Simulation summary

| formula | functional | remark | result |
|---|---|---|---|
| isolated Bi adatom on Ir(111) at an A step (square microfacet) | transition-state theory on RPBE with r2SCAN+rVV10's prefactor | the same calculation in r2SCAN+rVV10 missed its lab check on barriers; only a scale, as the barrier is under 3 kT | hopping rate per path for step descent at 400 °C 1.2e+11 s⁻¹ |
| Pt/Rh(100), single adatom at a close-packed step | transition-state theory on r2SCAN+rVV10 with PBEsol's prefactor | this method missed its lab check on barriers; the program warned about an electronic state; the slab's magnetism may be an artefact | hopping rate per path for step descent at 25 °C 4.1e-10 s⁻¹; hopping rate per path for step descent at 100 °C 9.6e-06 s⁻¹; hopping rate per path for step descent at 250 °C 0.92 s⁻¹; hopping rate per path for step descent at 400 °C 530 s⁻¹ |
| individual Cu adatom at the Pd(111) B-step with triangular microfacets | transition-state theory on RPBE with PBEsol's prefactor | the same calculation in r2SCAN+rVV10 missed its lab check on barriers; the slab's magnetism may be an artefact | hopping rate per path for step descent at 25 °C 16000 s⁻¹; hopping rate per path for step descent at 100 °C 700000 s⁻¹; hopping rate per path for step descent at 250 °C 5.2e+07 s⁻¹; hopping rate per path for step descent at 400 °C 5.7e+08 s⁻¹ |
| single Al adatom at a B-type step on Al(111) with Co in every other edge site | transition-state theory on r2SCAN+rVV10 with PBEsol's prefactor | this method missed its lab check on barriers; the adatom is metastable, as it's lower once it enters or rearranges the surface; the slab's magnetism may be an artefact; the clean slab's structure differs between functionals; the added element's arrangement is assumed | hopping rate per path for step descent at 25 °C 2.4e+10 s⁻¹; hopping rate per path for step descent at 100 °C 6.5e+10 s⁻¹ |
| isolated Co adatom on Au(111) at an A step (square microfacet) | transition-state theory on RPBE with r2SCAN+rVV10's prefactor | the same calculation in r2SCAN+rVV10 missed its lab check on barriers | hopping rate per path for step descent at 25 °C 1.4e+06 s⁻¹; hopping rate per path for step descent at 100 °C 2.6e+07 s⁻¹; hopping rate per path for step descent at 250 °C 7.5e+08 s⁻¹; hopping rate per path for step descent at 400 °C 4.8e+09 s⁻¹ |
| a single Sn adatom at a close-packed step of Pt(100) | transition-state theory on RPBE with r2SCAN+rVV10's prefactor | the same calculation in r2SCAN+rVV10 missed its lab check on barriers | hopping rate per path for step descent at 25 °C 0.12 s⁻¹; hopping rate per path for step descent at 100 °C 58 s⁻¹; hopping rate per path for step descent at 250 °C 64000 s⁻¹; hopping rate per path for step descent at 400 °C 3.1e+06 s⁻¹ |
| a single Mo adatom at a B step (with a triangular microfacet) of Ag(111) | transition-state theory on r2SCAN+rVV10 | this method missed its lab check on barriers; the adatom is metastable, as it's lower once it enters or rearranges the surface | hopping rate per path for step descent at 25 °C 71000 s⁻¹; hopping rate per path for step descent at 100 °C 2.1e+06 s⁻¹; hopping rate per path for step descent at 250 °C 9.6e+07 s⁻¹; hopping rate per path for step descent at 400 °C 8.1e+08 s⁻¹ |
| a single Au adatom at a B step (with a triangular microfacet) of Hf(0001) | transition-state theory on RPBE with PBEsol's prefactor | the same calculation in r2SCAN+rVV10 missed its lab check on barriers; the program warned about an electronic state | hopping rate per path for step descent at 25 °C 1100 s⁻¹; hopping rate per path for step descent at 100 °C 78000 s⁻¹; hopping rate per path for step descent at 250 °C 9.9e+06 s⁻¹; hopping rate per path for step descent at 400 °C 1.4e+08 s⁻¹ |
| Fe/Ta(110), single adatom at a close-packed step | transition-state theory on PBEsol | the same calculation in r2SCAN+rVV10 missed its lab check on barriers; a lower route may have been missed | hopping rate per path for step descent at 25 °C 8.6e-13 s⁻¹; hopping rate per path for step descent at 100 °C 7.8e-08 s⁻¹; hopping rate per path for step descent at 250 °C 0.035 s⁻¹; hopping rate per path for step descent at 400 °C 47 s⁻¹ |
| a single Mg adatom at an A step (with a square microfacet) of Re(0001) | transition-state theory on PBEsol with r2SCAN+rVV10's prefactor | the same calculation in r2SCAN+rVV10 missed its lab check on barriers | hopping rate per path for step descent at 25 °C 53000 s⁻¹; hopping rate per path for step descent at 100 °C 1.9e+06 s⁻¹; hopping rate per path for step descent at 250 °C 1.2e+08 s⁻¹; hopping rate per path for step descent at 400 °C 1.1e+09 s⁻¹ |
| isolated Cu adatom on Zr(0001) at an A step (square microfacet) | transition-state theory on r2SCAN+rVV10 with PBEsol's prefactor | this method missed its lab check on barriers; the slab's magnetism may be an artefact | hopping rate per path for step descent at 25 °C 6.8 s⁻¹; hopping rate per path for step descent at 100 °C 1400 s⁻¹; hopping rate per path for step descent at 250 °C 600000 s⁻¹; hopping rate per path for step descent at 400 °C 1.7e+07 s⁻¹ |
| individual Ag adatom at the Zn(0001) B-step with triangular microfacets | transition-state theory on PBEsol with r2SCAN+rVV10's prefactor | the same calculation in r2SCAN+rVV10 missed its lab check on barriers | hopping rate per path for step descent at 25 °C 5.3e+10 s⁻¹ |
| isolated Sn adatom on Cu(111) at an A step (square microfacet) | transition-state theory on PBEsol with r2SCAN+rVV10's prefactor | the same calculation in r2SCAN+rVV10 missed its lab check on barriers | hopping rate per path for step descent at 25 °C 1600 s⁻¹; hopping rate per path for step descent at 100 °C 98000 s⁻¹; hopping rate per path for step descent at 250 °C 1e+07 s⁻¹; hopping rate per path for step descent at 400 °C 1.4e+08 s⁻¹ |
| isolated Sn adatom on Ru(0001) at an A step (square microfacet) | transition-state theory on PBEsol | the same calculation in r2SCAN+rVV10 missed its lab check on barriers | hopping rate per path for step descent at 25 °C 3.4e+06 s⁻¹; hopping rate per path for step descent at 100 °C 4.3e+07 s⁻¹; hopping rate per path for step descent at 250 °C 7.9e+08 s⁻¹; hopping rate per path for step descent at 400 °C 4e+09 s⁻¹ |